Task: estimate the DFT-PBEsol result for the (110) surface of CaMoO4 (I41/amd) (10.4 Å film).
Answer: E_vac − E_CBM 4.02 eV

Q: What does r²SCAN+rVV10 give for a neutral v_Ni center (site 2 of 3) in CoPt6Ni5 intermetallic (P4/mmm) (simulation box of 48 atoms)?
A: The DOS near E_F (about ±0.4 eV) is 0.950 states/eV per atom, the DOS spin polarization near E_F is -58.04 %, the total spin magnetic moment of the cell is 34.99 μB and the largest on-site spin moment is 2.228 μB.

Task: estimate the DFT (LDA) result for BaNbAs (P4/nmm).
Answer: DOS near E_F (about ±0.4 eV) 0.520 states/eV per atom

Task: estimate the r²SCAN+rVV10 result for Co5Si3 (P63/mcm).
Answer: DOS near E_F (about ±0.4 eV) 0.639 states/eV per atom, DOS spin polarization near E_F -52.23 % and largest on-site spin moment 1.098 μB

Task: estimate the DFT-HSE06 result for a Mn_Cu center (site 1 of 4) in PdAu2Cu4Sn5 intermetallic (P3m1) (1 of 12 replaced).
Answer: DOS near E_F (about ±0.4 eV) 0.344 states/eV per atom, DOS spin polarization near E_F -1.98 % and largest on-site spin moment 4.184 μB

Q: What does GW (G0W0 from PBEsol) give for AlZn2NO2 (Cmc21)?
A: The calculated band-gap energy is 3.30 eV.

Q: What does rVV10 give for a two-dimensional (2D) nanosheet of InSb5Se4Te5 (Cm) (1-layer slab) (remark: doubtful)?
A: The conduction-band effective mass is 0.15 m₀.

Q: What does MACE-MPA-0 (machine-learned potential) give for a neutral v_Sr center (site 1 of 7) in BaSr15 intermetallic (P4/mmm) (32-atom supercell, Sr-rich conditions)?
A: The defect formation enthalpy ΔH_f is 0.93 eV.

Q: What does HSE06+D3 give for a two-dimensional (2D) nanosheet of B7N4P3 (Cm) (N = 2 layers) (remark: doubtful)?
A: The ionization potential is 4.85 eV.

Q: What does DFT-PBEsol give for the (100) surface plane of gold tin phosphide AuSn5P4 (I4/mmm) (7.8-Å-thick slab)?
A: The average distance from each atom to its closest neighbor is 2.656 Å, the separation of the film's two opposite outermost atomic planes is 6.281 Å and the shortest interatomic distance is 2.622 Å.

Q: What does RPA@r²SCAN give for the strontium calcium ruthenium hydride SrCaRuH6 (F-43m)?
A: The mixing enthalpy with respect to Fm-3m Sr2RuH6 and Fm-3m Ca2RuH6 is 9.820 meV atom⁻¹.

Task: estimate the DFT-r2SCAN result for an In_Ag center in 2H delafossite silver aluminum oxide (dopant: In, 12.5%).
Answer: calculated maximum bandgap in the neighbourhood of the Fermi energy 0.420 eV and calculated HOMO-LUMO energy gap ΔE_HL 0.212 eV
In experiments on undoped AgAlO2 (β, cristobalite type), the band gap is 2.83 eV.